Relaxed structures from a DFT study of randomly placed Mo atoms on Zr sites in ZrN (Fm-3m); 2.9 per 100 lattice sites, or 6% of the Zr sites

They can include metastable forms, forms that only their symmetry keeps from distorting, and reference structures, such as a clean host or a free molecule. Many lattices were held, and may come from another functional. Learned potentials proposed many of the starting structures, and made any amorphous part.

A periodic cell (6 Mo, 104 N and 98 Zr atoms), relaxed in PBEsol with the lattice free:
208
Lattice="6.8221 -9.0851 6.8155 -11.3385 -6.7935 -0.0046 4.5439 -6.8151 -11.3566" pbc="T T T"
N -4.515 -15.871 -9.081
Mo -4.566 -13.563 -9.075
N -2.269 -13.631 -9.092
Zr 0.036 -13.613 -9.084
Zr -2.274 -11.362 -9.082
N -4.525 -11.299 -9.106
N -0.011 -11.335 -9.091
Zr 2.26 -11.347 -9.081
N -2.272 -9.076 -9.082
Zr 0.007 -9.056 -9.072
N 2.285 -9.071 -9.074
Zr 4.574 -9.059 -9.077
Zr 2.223 -6.805 -9.066
N 4.506 -6.813 -9.104
N -0.036 -18.201 -6.8
Mo -2.31 -18.067 -6.813
Zr -4.483 -15.903 -6.841
Zr -0.016 -15.882 -6.837
N 2.273 -15.911 -6.8
N -2.251 -15.834 -6.808
N -4.526 -13.631 -6.797
Zr -2.288 -13.593 -6.838
N -0.005 -13.632 -6.799
Zr 2.288 -13.63 -6.806
N 4.567 -13.618 -6.818
Zr 6.829 -13.599 -6.809
Zr -4.533 -11.356 -6.846
Zr 0.025 -11.373 -6.823
Zr 4.531 -11.352 -6.811
N -6.805 -11.336 -6.825
N -2.258 -11.349 -6.817
N 2.293 -11.334 -6.8
N 6.782 -11.349 -6.813
N -4.524 -9.076 -6.825
Zr -2.258 -9.071 -6.827
N 0.003 -9.088 -6.806
N 4.554 -9.078 -6.806
Zr 2.251 -9.048 -6.838
Mo 0.046 -6.821 -6.803
N 2.314 -6.812 -6.803
Zr 4.593 -6.815 -6.839
Zr 2.252 -4.563 -6.825
Zr -0.003 -18.168 -4.575
N -4.515 -15.886 -4.561
Zr -2.232 -15.911 -4.559
N 0.006 -15.908 -4.558
Zr 6.835 -15.88 -4.593
N -2.245 -13.634 -4.552
Zr 9.127 -13.599 -4.593
Zr 6.849 -11.355 -4.561
N -4.524 -11.341 -4.563
N -6.8 -9.068 -4.563
Zr -4.527 -9.062 -4.553
N -2.241 -9.068 -4.555
N 2.279 -9.073 -4.569
N -4.517 -6.806 -4.562
Zr -2.23 -6.808 -4.571
N 4.532 -6.82 -4.551
Zr 0.015 -4.569 -4.563
N 2.274 -4.565 -4.551
N 0.027 -20.42 -4.538
Zr 2.261 -20.44 -4.543
N -2.241 -18.15 -4.541
N 2.266 -18.172 -4.546
Zr 4.555 -18.163 -4.528
N 6.83 -18.159 -4.534
Zr 2.253 -15.898 -4.531
N 4.547 -15.892 -4.533
N 9.113 -15.876 -4.536
Zr -4.512 -13.622 -4.503
Zr 0.015 -13.645 -4.511
N 2.281 -13.613 -4.535
Zr 4.551 -13.622 -4.534
N 6.844 -13.615 -4.537
Zr -6.797 -11.35 -4.542
Zr -2.25 -11.343 -4.545
N 0.017 -11.345 -4.534
Zr 2.274 -11.322 -4.517
N 4.556 -11.348 -4.537
Zr 0.033 -9.053 -4.547
Zr 4.532 -9.079 -4.533
N 0.013 -6.817 -4.534
Zr 2.253 -6.832 -4.548
Zr 0.055 -20.475 -2.256
N 0.015 -18.188 -2.301
Zr -2.227 -18.136 -2.251
Zr 2.259 -18.099 -2.275
Zr -4.509 -15.887 -2.278
N -2.24 -15.884 -2.288
Mo 0.037 -15.913 -2.283
N 2.321 -15.89 -2.273
Zr 4.616 -15.887 -2.251
N 6.829 -15.891 -2.285
Zr 2.269 -13.682 -2.273
N -4.523 -13.616 -2.277
Zr -2.237 -13.629 -2.271
N 0.017 -13.604 -2.269
N 4.548 -13.617 -2.266
Zr 6.826 -13.642 -2.26
N 9.111 -13.616 -2.294
N -6.798 -11.355 -2.276
N -2.233 -11.355 -2.273
N 2.289 -11.389 -2.273
N 6.829 -11.365 -2.287
Zr -4.526 -11.335 -2.276
Zr 0.054 -11.293 -2.267
Zr 4.537 -11.334 -2.262
Zr -6.788 -9.077 -2.269
N -4.52 -9.071 -2.267
Zr -2.278 -9.081 -2.284
N -0.004 -9.07 -2.286
Mo 2.248 -9.114 -2.308
N 4.548 -9.082 -2.273
N -9.064 -9.048 -2.27
N -6.82 -6.801 -2.259
Zr -4.53 -6.806 -2.28
N -2.245 -6.809 -2.29
N 2.285 -6.826 -2.291
Zr 4.53 -6.83 -2.263
Zr -2.278 -4.527 -2.282
N 0.001 -4.546 -2.288
Zr 2.273 -4.524 -2.272
Zr 0.009 -2.291 -2.261
Zr 0.037 -6.825 -2.243
N -2.234 -18.163 -0.012
Zr 0.04 -18.137 -0.033
N -4.514 -15.88 0.012
Zr -2.232 -15.884 -0.007
N 0.017 -15.882 0.007
Zr 2.244 -15.894 -0.018
N 4.563 -15.892 -0.001
Zr -4.518 -13.624 -0.046
N -2.244 -13.619 0.011
Zr 0.021 -13.627 -0.027
N 2.294 -13.615 -0.01
Zr 4.573 -13.633 -0.005
N 6.825 -13.618 -0.003
N 0.02 -11.355 -0.012
N 4.547 -11.361 -0.007
Zr -6.802 -11.336 -0.031
N -4.53 -11.348 0.028
Zr -2.251 -11.348 -0.003
Zr 2.283 -11.324 -0.021
Zr 6.819 -11.325 -0.014
Zr -9.072 -9.057 0.023
N -6.806 -9.061 0.02
Zr -4.535 -9.072 0.019
N -2.247 -9.072 0
Zr 0.038 -9.086 -0.018
N 2.288 -9.072 -0.005
Zr 4.543 -9.088 -0.009
N -9.077 -6.795 -0.001
Zr -6.83 -6.791 0.008
N -4.542 -6.804 -0.001
Zr -2.258 -6.802 -0.007
N 0.012 -6.819 -0.01
Zr 2.282 -6.818 -0.017
N 4.546 -6.815 0.023
N -6.824 -4.533 0.003
Zr -4.535 -4.538 0.006
N -2.26 -4.536 0.001
Zr 0.019 -4.539 -0.009
N 2.282 -4.542 0.021
Zr -2.265 -2.264 0.013
N 0.002 -2.243 0.006
Zr -2.256 -18.157 2.256
N -2.252 -15.876 2.268
Zr 0.019 -15.885 2.304
Zr -4.525 -15.85 2.305
N -4.523 -13.613 2.269
Zr -2.278 -13.603 2.296
N 0.003 -13.62 2.257
Zr 2.289 -13.631 2.262
N 4.566 -13.629 2.258
Zr -4.559 -11.375 2.332
Zr 4.56 -11.352 2.256
N 6.819 -11.352 2.271
N -6.797 -11.329 2.271
N -2.276 -11.35 2.276
Zr 0.019 -11.345 2.263
N 2.29 -11.344 2.258
Zr -6.809 -9.082 2.296
N -4.547 -9.089 2.28
Zr -2.274 -9.087 2.285
N 0.009 -9.075 2.261
Zr 2.294 -9.061 2.311
N 4.559 -9.062 2.268
N -2.261 -6.812 2.268
Zr 0.005 -6.803 2.251
N 2.294 -6.801 2.268
Zr 4.572 -6.784 2.322
Zr 2.307 -4.57 2.301
N 0.018 -4.519 2.271
Zr -2.285 -15.849 4.519
Zr 0.036 -13.612 4.542
N 2.28 -13.617 4.548
Zr -2.275 -11.368 4.544
N -0.012 -11.344 4.544
Zr 2.276 -11.344 4.541
N 4.558 -11.336 4.543
Zr 0.017 -9.075 4.542
N 2.293 -9.061 4.539
Zr 4.568 -9.081 4.538
N 4.601 -6.757 4.542
N -4.529 -15.915 4.555
Mo -4.438 -13.669 4.552
N -2.206 -13.608 4.557
Zr -4.498 -15.849 6.799

A periodic cell (6 Mo, 104 N and 98 Zr atoms), relaxed in PBEsol with the lattice free:
208
Lattice="-11.3402 -0.0023 -6.7963 -4.5495 9.0848 9.0873 4.5499 9.0797 -9.0818" pbc="T T T"
Zr -4.518 9.042 -13.646
N -6.799 9.078 -13.608
N -6.805 6.8 -11.353
N -4.528 9.079 -11.352
Zr -4.531 6.816 -11.313
Zr -9.061 6.875 -11.3
Zr -6.808 9.075 -11.321
Zr -2.251 9.073 -11.33
N 0.005 9.069 -11.343
N -6.821 11.345 -11.319
Zr -4.533 11.347 -11.34
N -9.034 13.594 -11.307
Mo -9.094 9.022 -9.181
Zr -9.064 4.495 -9.098
N -6.807 4.546 -9.085
N -9.066 6.776 -9.059
Zr -6.821 6.829 -9.069
N -4.525 6.814 -9.08
Zr -2.227 6.83 -9.084
N -6.812 9.081 -9.07
Zr -4.533 9.086 -9.066
N -2.258 9.079 -9.077
N 2.312 9.08 -9.077
N -4.543 11.345 -9.074
Zr -2.234 11.326 -9.068
N -6.829 13.604 -9.059
Mo 0.034 9.07 -9.047
N -9.075 11.312 -9.019
Zr -6.863 11.331 -9.037
Zr -9.091 13.635 -9.047
N -9.073 9.095 -6.876
Zr 2.247 9.079 -6.855
Zr -9.077 2.306 -6.773
N -6.808 2.254 -6.816
N -9.071 4.548 -6.82
Zr -6.803 4.543 -6.806
N -4.53 4.541 -6.8
Zr -2.258 4.54 -6.805
N -11.332 6.838 -6.796
Zr -9.074 6.798 -6.808
N -6.811 6.838 -6.805
Zr -4.53 6.812 -6.825
N -2.25 6.813 -6.808
Zr 0.014 6.839 -6.828
N 2.285 6.803 -6.806
Zr -11.29 9.12 -6.819
Zr -6.864 9.125 -6.824
N -4.545 9.082 -6.804
Zr -2.236 9.083 -6.825
N 0.007 9.091 -6.769
N -2.254 11.348 -6.796
Zr -0.003 11.345 -6.806
N 2.263 11.346 -6.795
N -6.805 11.363 -6.802
Zr -4.502 11.351 -6.809
Zr -11.291 13.612 -6.773
Zr -6.843 13.61 -6.798
N -4.544 13.619 -6.794
Zr -2.245 13.617 -6.787
N -9.068 13.66 -6.82
N -6.822 15.873 -6.796
Mo -9.119 15.998 -6.806
Zr -11.284 18.123 -6.79
Mo -9.075 11.319 -6.704
N -6.816 9.086 -4.552
N 2.28 9.11 -4.612
Zr -6.832 11.356 -4.565
Zr -9.066 13.606 -4.578
Zr -11.325 15.89 -4.552
N -9.068 2.249 -4.53
Zr -11.349 2.271 -4.526
Zr -6.788 2.264 -4.528
N -4.533 2.266 -4.523
N -11.36 4.536 -4.52
Zr -9.081 4.547 -4.532
N -6.805 4.54 -4.53
Zr -4.529 4.547 -4.524
N -2.246 4.539 -4.537
Zr 0.031 4.51 -4.536
N 2.278 4.566 -4.546
Zr -11.343 6.81 -4.523
N -9.069 6.845 -4.539
Zr -6.805 6.813 -4.54
N -4.54 6.815 -4.543
Zr -2.265 6.826 -4.532
N 0.018 6.801 -4.547
N -11.34 9.09 -4.54
Zr -9.085 9.124 -4.544
Zr -4.533 9.08 -4.532
N -2.24 9.097 -4.543
Zr 0.042 9.066 -4.484
Zr -11.331 11.355 -4.536
N -9.078 11.359 -4.476
N -4.539 11.35 -4.538
Zr -2.239 11.367 -4.524
N 0.015 11.357 -4.523
Zr 2.253 11.352 -4.539
N -11.332 13.621 -4.535
N -6.81 13.621 -4.539
Zr -4.56 13.618 -4.538
N -2.245 13.618 -4.531
Mo 0.068 13.651 -4.507
N -9.07 15.874 -4.529
Zr -6.813 15.887 -4.542
N -4.533 15.89 -4.521
N -6.8 2.264 -2.254
N -2.259 2.264 -2.258
Zr 0.017 2.267 -2.289
N -9.087 4.533 -2.251
Zr -6.82 4.542 -2.253
N -4.545 4.523 -2.255
Zr -2.269 4.535 -2.266
N 0.011 4.55 -2.274
Zr -9.08 6.8 -2.267
N -6.805 6.814 -2.264
Zr -4.532 6.806 -2.262
N -2.251 6.814 -2.26
Zr 0.027 6.835 -2.264
Zr -11.37 9.103 -2.259
N -9.088 9.084 -2.268
Zr -6.805 9.077 -2.267
N -4.531 9.083 -2.265
Zr -2.28 9.083 -2.267
N 0.001 9.099 -2.262
N -6.813 11.347 -2.276
N -11.35 11.353 -2.269
Zr -4.532 11.367 -2.258
N -2.231 11.352 -2.264
Zr 0.057 11.353 -2.255
Zr -11.358 13.609 -2.269
N -9.084 13.625 -2.274
Zr -6.811 13.627 -2.261
N -4.526 13.638 -2.264
Zr -2.239 13.626 -2.277
N -6.801 15.897 -2.267
N -2.251 15.892 -2.264
Zr 0.024 15.865 -2.258
Zr -4.531 2.242 -2.236
Zr -11.33 4.537 -2.245
N -11.37 6.821 -2.245
N -13.616 9.057 -2.235
Zr -9.061 11.358 -2.246
N 0.016 13.606 -2.245
Zr -4.528 15.9 -2.247
N -4.542 2.277 0.019
Zr -2.295 2.256 0.012
N -0.007 2.252 -0.009
Zr -9.091 4.542 0.025
N -6.799 4.522 0.021
N -2.273 4.524 0.017
Zr 0 4.549 -0.005
Zr -4.531 4.566 -0.015
N -13.625 6.802 0.007
Zr -11.374 6.801 0.037
N -9.091 6.813 0.01
Zr -6.812 6.805 0.016
N -4.544 6.813 0.027
Zr -2.265 6.803 0.012
Zr -13.616 9.068 0.02
N -11.363 9.078 0.013
Zr -9.091 9.076 0.021
N -6.809 9.08 0.011
Zr -4.529 9.088 0.009
N -2.243 9.087 0.018
N -13.621 11.336 0.032
N -9.089 11.347 -0.001
N -4.531 11.345 0.026
Zr -11.375 11.351 -0.01
Zr -6.799 11.358 0.01
Zr -2.283 11.357 -0.021
N 0.001 11.367 -0.002
Zr -9.083 13.616 0.016
N -6.802 13.64 0.015
Zr -4.529 13.589 0.011
N -2.245 13.636 0.01
N -4.531 15.88 0.008
Zr -2.305 15.913 -0.006
N -0.028 15.873 -0.008
N -4.543 4.523 2.279
Zr -2.295 4.543 2.3
Zr -9.054 6.805 2.288
N -6.805 6.808 2.29
Zr -4.554 6.778 2.31
N -2.284 6.828 2.29
Zr -11.388 9.05 2.287
N -13.62 9.146 2.275
N -9.1 9.08 2.282
Zr -6.808 9.078 2.289
N -4.534 9.069 2.288
Zr -2.264 9.111 2.308
Zr -9.076 11.359 2.275
N -6.794 11.352 2.288
Zr -4.513 11.359 2.303
N -2.254 11.352 2.267
N -4.534 13.642 2.282
Zr -2.263 13.598 2.291
Zr -2.305 6.745 4.529
Zr -9.089 9.078 4.525
Zr -4.511 9.135 4.549
Zr -6.806 6.789 4.554
N -4.546 6.845 4.567
N -11.359 9.078 4.562
N -6.796 9.071 4.568
Zr -6.847 11.346 4.556
N -4.564 11.354 4.55
Mo -2.294 11.363 4.556
Zr -6.829 9.08 6.849
N -4.543 9.067 6.819

A periodic cell (6 Mo, 104 N and 98 Zr atoms), relaxed in PBEsol with the lattice free:
208
Lattice="-0.0008 -9.0707 9.064 -4.5485 9.1054 9.0992 -13.6155 -2.2695 -2.2666" pbc="T T T"
N -13.617 -2.266 0.004
Zr -11.351 -2.263 0.005
N -9.08 -2.255 0.014
Zr -6.811 -2.263 0.043
Zr -9.047 -0.002 0.013
Zr -4.567 0.006 0.027
Mo -6.84 0.143 2.241
N -13.618 -4.549 2.273
Zr -11.373 -4.532 2.27
N -9.08 -4.522 2.284
Zr -13.609 -2.266 2.282
N -11.321 -2.259 2.277
Zr -9.026 -2.261 2.277
Zr -4.597 -2.283 2.264
N -2.298 -2.28 2.274
Zr -0.004 -2.273 2.268
N -6.812 -2.243 2.276
N -13.612 0.015 2.275
Zr -11.372 0.013 2.268
N -9.089 0.008 2.265
N -4.555 -0.009 2.273
Zr -2.248 0.008 2.262
Zr -9.044 2.24 2.276
Zr -4.579 2.259 2.266
N -2.296 2.272 2.275
N -13.601 -6.807 4.537
N -9.066 -6.785 4.502
Zr -6.849 -6.763 4.523
Zr -13.618 -4.54 4.541
Zr -9.049 -4.534 4.516
Zr -4.552 -4.548 4.518
N -2.29 -4.526 4.532
Zr -11.341 -2.27 4.546
Zr -6.814 -2.274 4.507
N -4.542 -2.277 4.53
Zr -2.267 -2.237 4.535
Zr -13.606 0.018 4.549
N -11.33 0.011 4.545
Zr -9.052 0.002 4.524
N -6.818 -0.002 4.53
Zr -4.587 -0.001 4.516
N -2.294 0.003 4.532
Zr -11.344 2.293 4.54
N -9.077 2.289 4.524
Zr -6.814 2.27 4.519
N -4.544 2.274 4.531
Zr -2.266 2.269 4.535
N -2.275 4.547 4.547
Zr -11.313 -6.801 4.553
N -11.329 -4.536 4.556
N -6.803 -4.531 4.58
N -13.62 -2.26 4.551
N -9.074 -2.271 4.558
Zr -15.893 2.288 4.551
N -13.624 2.285 4.554
N -15.897 4.558 4.558
Mo -9.064 -6.893 6.741
N -13.6 -9.068 6.785
N -9.075 -9.115 6.829
Zr -11.315 -9.045 6.804
Zr -6.84 -9.047 6.78
Zr -13.653 -6.796 6.804
N -11.348 -6.795 6.804
N -6.794 -6.8 6.798
Zr -4.495 -6.795 6.775
N -2.272 -6.805 6.796
N -9.074 -4.606 6.779
N -13.582 -4.531 6.811
Zr -11.283 -4.548 6.844
N -4.568 -4.54 6.79
Zr -2.268 -4.55 6.78
Zr -13.609 -2.257 6.818
N -11.335 -2.277 6.832
Zr -9.076 -2.286 6.836
N -6.82 -2.28 6.81
Zr -4.551 -2.267 6.803
N -2.274 -2.271 6.799
Zr -15.889 0.012 6.813
N -13.623 0.017 6.82
Zr -11.353 0 6.827
N -9.079 -0.01 6.817
Zr -6.809 0 6.844
N -4.543 0.008 6.797
Zr -2.278 0.007 6.816
N -15.89 2.285 6.822
Zr -13.609 2.293 6.836
N -11.345 2.283 6.83
Zr -9.089 2.28 6.811
N -6.824 2.28 6.804
Zr -4.557 2.28 6.807
N -2.274 2.285 6.81
Zr -15.891 4.563 6.823
N -13.625 4.571 6.845
Zr -11.358 4.564 6.793
N -9.088 4.561 6.824
Zr -6.812 4.567 6.818
N -4.54 4.556 6.817
Zr -13.616 6.82 6.842
Zr -6.872 -4.546 6.852
Zr -9.086 6.834 6.85
Zr -11.274 -6.767 9.046
N -9.071 -6.763 9.038
Mo -9.085 -4.454 8.985
Zr -13.616 -9.053 9.06
N -6.812 -9.058 9.051
N -2.29 -9.071 9.056
N -11.325 -9.043 9.069
N -13.58 -6.787 9.071
Zr -6.867 -6.808 9.078
N -4.573 -6.798 9.052
Zr -2.275 -6.808 9.095
Zr -13.647 -4.525 9.081
N -11.346 -4.525 9.084
N -6.813 -4.544 9.066
Zr -4.509 -4.528 9.069
N -2.275 -4.533 9.058
N -13.585 -2.257 9.086
Zr -11.286 -2.291 9.103
Zr -6.874 -2.281 9.095
N -4.572 -2.256 9.079
Zr -15.892 -2.235 9.089
Zr -2.271 -2.247 9.069
N -15.905 0.023 9.091
Zr -13.619 0.016 9.093
N -11.346 0.015 9.102
Zr -9.084 0.019 9.102
N -6.822 0.002 9.101
Zr -4.552 0.021 9.082
N -2.275 0.019 9.083
Zr -15.908 2.286 9.104
N -13.62 2.304 9.106
Zr -11.353 2.319 9.109
N -9.088 2.278 9.108
Zr -6.817 2.292 9.071
N -4.546 2.285 9.098
N -15.879 4.565 9.102
Zr -13.592 4.58 9.127
N -11.353 4.576 9.12
Zr -9.112 4.558 9.109
N -6.835 4.564 9.113
Zr -4.555 4.554 9.093
N -9.092 6.835 9.098
Zr -6.823 6.838 9.109
N -4.548 6.831 9.092
N -9.081 -2.246 9.161
Zr -13.614 -6.781 11.339
N -11.319 -6.768 11.322
N -6.819 -6.71 11.321
N -13.583 -4.513 11.345
Zr -11.288 -4.479 11.33
N -9.084 -4.485 11.303
Zr -6.889 -4.468 11.3
N -4.574 -4.529 11.336
Zr -2.269 -4.524 11.338
Zr -4.513 -2.251 11.348
Zr -13.652 -2.247 11.346
N -6.789 -2.243 11.346
N -2.278 -2.246 11.349
Zr -13.601 2.326 11.34
N -6.829 2.276 11.35
Zr -15.879 -4.515 11.359
N -15.907 -2.24 11.359
N -11.335 -2.236 11.356
Mo -9.04 -2.16 11.441
Zr -15.859 0.024 11.366
N -13.603 0.043 11.374
Zr -11.334 -0.016 11.371
Zr -6.85 0.006 11.365
N -4.568 0.023 11.353
N -9.091 0.078 11.353
N -15.886 2.301 11.38
N -11.345 2.251 11.371
Zr -9.086 2.341 11.389
Zr -4.567 2.297 11.388
Mo -11.348 4.478 11.427
Zr -6.795 4.537 11.398
N -9.077 4.567 11.365
N -4.56 4.561 11.362
Zr -13.616 -4.514 13.614
N -11.341 -4.511 13.594
Zr -9.083 -4.494 13.62
N -6.821 -4.515 13.582
Zr -4.553 -4.511 13.606
Zr -11.337 -2.253 13.612
Zr -6.858 -2.261 13.587
Zr -15.889 -2.231 13.628
N -13.61 -2.232 13.626
N -4.567 -2.231 13.615
N -15.909 0.038 13.633
N -11.342 0.05 13.635
Zr -9.059 0.03 13.602
N -6.814 0.023 13.615
Zr -4.566 0.052 13.623
N -9.132 2.296 13.629
Mo -6.87 2.306 13.612
N -4.558 2.297 13.632
Zr -4.569 4.544 13.632
N -9.094 -2.234 13.668
Zr -13.628 0.056 13.659
N -15.897 -2.223 15.898
N -11.35 -2.224 15.904
N -6.823 -2.228 15.874
Zr -4.556 -2.239 15.886
N -9.109 0.042 15.893
Zr -6.821 0.049 15.871
N -4.548 0.034 15.889
Zr -4.575 2.305 15.88
Zr -4.562 0.034 18.157
